| formula | case | method | net Bader charge of the adsorbate [e] | work-function difference between the surface with and without the adsorbate [eV] | highest unscaled harmonic adsorbate frequency ω_max [cm-1] |
|---|---|---|---|---|---|
| Rh(CH2CHCH2)2 adsorbed on Rh(111) precovered with 3.8 I per nm² | 1.57 nm² cell | rev-vdW-DF2 | -0.13 | -0.17 | 3104 |